crystal  space group  case  method  remark  result
Nb2Fe3Co  P6_3/mmc  double counting: fixed, kelvin: 600  r2SCAN+DMFT at 600 K with a fixed double counting  -  smaller of the magnetic-ion shares of the valence and conduction band edge states in DMFT, taken as 0 when no gap exists or a wide band sets it 0.00 %
FePd6Au  P4/mmm  -  PBEsol+DMFT at 600 K with a fixed double counting, paramagnetic  -  band gap of the paramagnetic state from DMFT 0.0 eV; maximum instantaneous local moment along a single axis (DMFT) 3.23 μ_B; DMFT persistent local moment 3.12 μ_B
BiIn2Se4I  Pnma  -  r2SCAN+rVV10  -  ΔEf -0.61 eV atom⁻¹
Ta2Co21B6  Fm-3m  (100) surface  DFT-r2SCAN  -  E_surf 3.02 J m-2
CuGeAsTe  Pmn2_1  -  r2SCAN+rVV10  -  cell volume per atom 24.0 Å³/atom
Bi2FeGaO6  P1  -  DFT-HSE06  -  magnetic moment per atom 0.00 Bohr magnetons per atom
TiCu3  Pmmn  -  DFT-r2SCAN  -  ΔEf -0.10 eV atom⁻¹
Fe5Ge2  C2/m  -  r2SCAN+rVV10, under hydrostatic pressure  -  bulk modulus from hydrostatic compression 147 GPa
ScInTe3  R3m  -  r2SCAN+rVV10  -  cell volume per atom 33.0 Å³/atom
(221) LiPtAl2 surface  Fm-3m  -  DFT-r2SCAN  -  E_surf 1.32 J m-2
KMgAs  P4/nmm  -  DFT-r2SCAN  -  magnetic moment per atom 0.00 Bohr magnetons per atom
GdFe2  Fd-3m  along: 1 0 0  DFT-PBEsol  -  peak tensile stress σ_max of the ideal crystal 18.5 GPa; tensile strain at maximum stress 40 %
Ti5S2  C2/c  -  PBEsol+DMFT at 600 K with a fixed double counting, paramagnetic  -  band gap of the paramagnetic state from DMFT 0.0 eV; DMFT mass enhancement 1/Z 1.22; Sommerfeld coefficient γ per formula unit from DMFT 18.5 mJ/(mol K²); maximum instantaneous local moment along a single axis (DMFT) 1.66 μ_B; largest persistent on-site moment along one axis in the paramagnetic DMFT solution 0.17 μ_B
(111) HfTa3Ga2 surface  Fmm2  -  DFT-r2SCAN  -  E_surf 2.44 J m-2
Sc5Ni2Sb  I4/mcm  -  DFT-r2SCAN  -  ΔEf -0.57 eV atom⁻¹
TbAgGa2  Cmcm  -  DFT-r2SCAN  4f moments left out  magnetic moment per atom 0.00 Bohr magnetons per atom